Simulation summary

Formula & Symmetry & System & expt. & Theory & Result \\
\hline
MnInSi (manganese indium silicide) & Pnma & - & - & HSE & calculated direct gap E$_g$,dir 1.367 eV \\
C$_{38}$H$_{40}$Cl$_6$N$_6$O$_2$S$_2$ & P-1 & at 0.5 GPa & - & HSE06+D3(BJ) & calculated direct gap E$_g$,dir 1.023 eV; directional harmonic mean hole mass ⟨1/m$_h$*⟩⁻¹ 0.894 m_e \\
C$_8$H$_6$S$_2$ & P2$_1$/c & +3.6% shear strain between [001] and [010] & - & GLLB-SC & calculated direct gap E$_g$,dir 3.800 eV \\
ordered In$_{0.75}$Al$_{0.25}$P$_{0.5}$Sb$_{0.5}$ & P-4m2 & - & - & CAM-B3LYP & calculated direct gap E$_g$,dir 3.268 eV \\
Ag$_4$La$_3$SbO$_4$S$_4$ & I4mm & - & - & MS2 & calculated direct gap E$_g$,dir 2.017 eV \\
Na$_2$Bi$_2$O$_2$SSe & P4mm & - & - & HSE06+D3 & calculated direct gap E$_g$,dir 2.241 eV \\
ZnAs$_2$ (zinc arsenide) & I4$_1$22 & - & ZnAs2 (P21/c): band gap = 0.92 eV & PBEsol+D3(BJ) & calculated direct gap E$_g$,dir 0.647 eV \\
C$_9$H$_8$ClNO$_3$ & P-1 & at 3 GPa & - & DD-RSH-CAM & calculated direct gap E$_g$,dir 5.871 eV \\
ZrSeTe & I2$_1$2$_1$2$_1$ & - & - & HSE & calculated direct gap E$_g$,dir 2.115 eV; optical transition energy (median) 4.675 eV \\
Rb$_2$PbSe$_2$O$_8$ & R-3m & - & - & HSE & calculated direct gap E$_g$,dir 5.676 eV; G$_H$ 16.53 GPa; Young's modulus (Voigt–Reuss–Hill average) 43.02 GPa; elastic constant C$_{11}$ 60.26 GPa; elastic constant C$_{12}$ 31.09 GPa; elastic constant C$_{13}$ 20.27 GPa \\
Li$_2$PbF$_6$ (lithium lead fluoride) & R3 & - & - & HSEsol & calculated direct gap E$_g$,dir 5.715 eV \\
beta-KrF$_2$ & - & at 8 GPa & - & B1WC & calculated direct gap E$_g$,dir 4.758 eV \\
Cu2HgSnTe4 & I-42m & uniaxial ε_[001] = +2.4%, ε_⊥ = 0 & - & HSE & calculated direct gap E$_g$,dir 0.287 eV \\
Al$_7$P$_4$Sb$_3$ & R3 & - & - & HSE & calculated direct gap E$_g$,dir 2.243 eV; directional harmonic mean hole mass ⟨1/m$_h$*⟩⁻¹ 0.319 m_e \\
ordered Ba$_{0.5}$Sr$_{0.5}$Sc$_2$O$_4$ & P1 & - & - & DFT-LDA & calculated direct gap E$_g$,dir 3.720 eV \\
CaLaAuSSe$_2$ & Cmcm & at 8 GPa & - & GGA-PBEsol & calculated direct gap E$_g$,dir 1.175 eV \\
CaMg$_5$Se$_6$ (calcium magnesium selenide) & C2/m & +1.6% biaxial strain in the (100) plane, other dimensions held & - & HSE & calculated direct gap E$_g$,dir 3.132 eV; directional harmonic mean hole mass ⟨1/m$_h$*⟩⁻¹ 0.400 m_e; strain energy 5.016 meV atom⁻¹; avg. in-plane stress (+ = tension) 2.295 GPa \\
ordered Ba$_{0.25}$Ca$_{0.75}$O$_3$ & C2 & - & - & GGA-PBEsol & calculated direct gap E$_g$,dir 2.437 eV \\
ordered In$_{0.25}$Al$_{0.75}$As$_{0.75}$P$_{0.25}$ & Amm2 & - & - & PBE0 & calculated direct gap E$_g$,dir 2.536 eV; optical transition energy (median) 5.795 eV \\
AgH$_4$C$_2$N$_3$S$_2$ & P2$_1$/c & - & - & revPBE0 & calculated direct gap E$_g$,dir 4.537 eV \\
C6Al2Cl10N2S4 & P-1 & at 0.5 GPa & - & HSE06+D3(BJ) & calculated direct gap E$_g$,dir 1.476 eV \\
MgCd$_5$S$_3$Te$_3$ & P3m1 & - & - & MS2 & calculated direct gap E$_g$,dir 0.441 eV \\
AgNCO & Pm & - & - & r²SCAN50 & calculated direct gap E$_g$,dir 5.952 eV; optical transition energy (median) 9.976 eV \\
C$_4$H$_5$BrN$_2$O & P-1 & at 1 GPa & - & HISS & calculated direct gap E$_g$,dir 5.457 eV \\